Computed values

r2SCAN+rVV10 run on host Hf-O bond close to the interface of an amorphous HfO2 film on amorphous InGaZn4O7, 0.9 Å into the amorphous HfO2 from interface 1, total charge 0, reaction: Hf-O + H2 → Hf-H + H-O (remark: one path at one site in one model; an end point may not be fully relaxed; not checked against measurements) finished: final-state energy, EFS, with the bare neutral site and H2 in the gas phase as the energy zero = 1.42 eV
r2SCAN+rVV10 run on vacant O site near the boundary between HfO2/SiO2 and a Si0.75Ge0.25(001) layer constrained to the in-plane Si lattice constant, 2.6 Å into the amorphous SiO2 from interface 1, the upper (001) face of Si0.75Ge0.25 against SiO2, total charge 0, reaction: among the atoms of Si-Si + H2, a step that breaks H-H and forms Hf-O, Si-H and Si-H (remark: one path at one site in one model; not checked against measurements) finished: final-state energy, EFS, with the bare neutral site and H2 in the gas phase as the energy zero = -2.19 eV
hybrid DFT (HSE06) run on vacant O site near the boundary between non-crystalline Al2O3 and non-crystalline In3GaZn2O8, 6.7 Å into the amorphous In3GaZn2O8 from interface 2, total charge 0, reaction: the O vacancy + H2 → 2 H on its cations (remark: one path at one site in one model; an end point may not be fully relaxed; may include a change elsewhere in the stack; the path dips below its end; not checked against measurements) finished: final-state energy, EFS, with the bare neutral site and H2 in the gas phase as the energy zero = 1.74 eV
HISS run on vacant O site near the boundary between non-crystalline Al2O3 and non-crystalline InGa3Zn2O8, 1.2 Å into the amorphous Al2O3 from interface 1, total charge 0, reaction: the O vacancy + H2 → 2 H on its cations (remark: one path at one site in one model; the products have a lower arrangement; not checked against measurements) finished: final-state energy, EFS, with the bare neutral site and H2 in the gas phase as the energy zero = 0.22 eV